Calculated properties

| Crystal | Space group | System | Functional | Remark | Ionization energy [eV] |
|---|---|---|---|---|---|
| calcium hexafluorotitanate (CaTiF₆) | Fm-3m | (001) slab, 12.3 Å thick layer | r²SCAN | - | 9.71 |
| GaAuS₂ | Cc | (010) slab, 16.8 Å thick layer | LDA | - | 6.02 |
| CdPb₂Se₂Te | Immm | (010) slab, 6.1 Å thick layer | PBEsol | - | 4.46 |
| SnCs₂Br₄I₂ | I4/mmm | (100) slab, 11.9 Å thick layer | vdW-DF3-opt1 | - | 6.37 |
| LaNaSe₂ | R-3m | (10-10) slab, 12.5 Å thick layer | PBEsol | - | 4.65 |
| digallium pentatelluride (Ga₂Te₅) | Cmc2₁ | 2D sheet, layer count 2 | MVS | doubtful | 5.32 |
| AlIn₄Sb₅ | I-4m2 | (100) slab, 9.1 Å thick layer | r2SCAN+rVV10 | - | 4.83 |
| BaZn2Sb2 | P-3m1 | (10-11) surface, 10.5 Å film | HSE06 | - | 3.90 |
| NiMnS₄ | C2/m | 2D sheet, 1 ML | MS-PBEl | - | 5.70 |
| Be₂SrP₂ | I4/mmm | (100) slab, 9.1 Å thick layer | LDA | - | 4.22 |
| 2H delafossite copper aluminum oxide | - | (10-10) slab, 12.3 Å thick layer | PBEsol | - | 4.89 |
| GaZnAgS₃ | Cm | (010) slab, 9.5 Å thick layer | HSE06 | - | 6.57 |
| SnCdK₂S₄ | C2 | (100) slab, 7.1 Å thick layer | mBEEF | - | 6.00 |
| CdPb₂Te₃ | Immm | (001) slab, 13.2 Å thick layer | r²SCAN | - | 4.65 |
| BaI₄ | P-1 | (010) slab, 15.7 Å thick layer | r²SCAN | - | 6.09 |
| pyrite-type ruthenium diselenide | - | (001) slab, 12.0 Å thick layer | HSE06@PBE | - | 5.61 |
| SnPb₂STe₂ | P3m1 | (11-20) slab, 6.6 Å thick layer | r²SCAN | - | 4.67 |
| SnGe₄Se₄Te | R3m | (11-20) slab, 4.0 Å thick layer | r²SCAN | - | 5.05 |
| ZnMgO₂ | P-4m2 | (100) slab, 4.9 Å thick layer | PBEsol | - | 5.55 |
| KRb₄H₅ | R-3m | (11-20) slab, 6.2 Å thick layer | LDA | - | 3.00 |
| Cs2TeO2F4 | C2/m | (010) surface, 9.4 Å film | HSE12s | - | 7.67 |
| germanium diiodide (GeI₂) | P6₃mc | 2D sheet, layer count 2 | MS0 | - | 5.95 |
| Zn₂Ba₃P₄ | C2/m | (010) slab, 4.3 Å thick layer | HSE03 | - | 2.50 |
| tin arsenide (SnAs) | R3m | 2D sheet, layer count 3 | HSE06+D3(BJ) | doubtful | 4.94 |